At the HSE level, an O monovacancy in monoclinic ZrO2 (No. 14) (most favourable atomic arrangement for each defect charge) (remark: not checked against measurements) shows a formation energy relative to the unstrained crystal at -1.5% hydrostatic volume strain, defect charge 0 of -20 meV, a formation energy relative to the unstrained crystal at +1.5% hydrostatic volume strain, defect charge 0 of 8 meV, a formation energy at -2% (001) biaxial strain relative to the unstrained crystal, q = 0 of -24 meV, a formation energy at +2% (001) biaxial strain relative to the unstrained crystal, q = 0 of -43 meV, a formation energy change ΔE_form of the defect in charge state 0 (uniaxial stress ∥ [100], -1% strain) of 0 meV and a formation energy change ΔE_form of the defect in charge state 0 (uniaxial stress ∥ [100], +1% strain) of -5 meV.